Simulation summary

formula & symmetry & functional & maximum local magnetic moment [μ_B] & saturation magnetic polarisation J$_{s}$ [T] & lowest energy among non-FM spin configurations, referenced to FM [meV per magnetic atom] \\
\hline
CaMnO(SeO$_{3}$) & P2$_{1}$2$_{1}$2$_{1}$ & r2SCAN+U & 3.99 & 0.00 & -37 \\